{"compound": "As2 Mo1", "space_group": "Cmc2₁", "system": "(001) biaxial strain, ε = -1%", "method": "PBEsol", "calculated band gap [eV]": 0.00, "experimental value": "unstrained As2 Mo1 (C2/m): band gap 0 eV (a metal, no gap)"}